Simulation summary

CoNiSi4 in Fddd, neutral Ni vacancy, 24-atom cell, from the pure elements; DFT (PBE); ΔE_f: 2.50 eV
ordered Ge0.5Si0.5O2 in No. 14, neutral V_O (next to 2 Ge and 1 Si), pure-element reservoirs, 36-atom supercell; PBEsol+D3(BJ) (remark: doubtful: it includes the strain energy of another functional's geometry); ΔE_f: 5.16 eV
tetragonal scheelite BiVO4, neutral Bi_V, pure-element reservoirs, 24-atom supercell; DFT (PBEsol) (remark: doubtful); ΔE_f: 6.65 eV
ScTaRu2Si2 in Pmn21, neutral Ta-on-Ru antisite (site 1 of 2), 24-atom cell, from the pure elements; DFT (r2SCAN) (remark: doubtful: it includes the strain energy of another functional's geometry); ΔE_f: 1.72 eV
ordered Ge0.75Si0.25 in No. 8, neutral V_Si (site 1 of 3), 36-atom cell, Ge-rich growth conditions; DFT (PBEsol) (remark: doubtful); ΔE_f: 2.23 eV
CuZnS2 in No. 156, neutral Zn_Cu, biaxially strained by +2% in the (0001) plane, supercell of 36 atoms, pure-element chemical potentials; PET-MAD-S 1.6 (machine-learned potential); ΔE_f: -1.43 eV
In6P3As2Sb in P1, neutral P-on-As antisite (site 2 of 2), 24-atom cell, from the pure elements; PET-OMat-S (machine-learned potential); ΔE_f: 0.07 eV
ordered MoSSe0.25Te0.75 in No. 156, neutral V_S (site 1 of 4), pure-element reservoirs, 36-atom supercell; PBE+D3(BJ); ΔE_f: 3.59 eV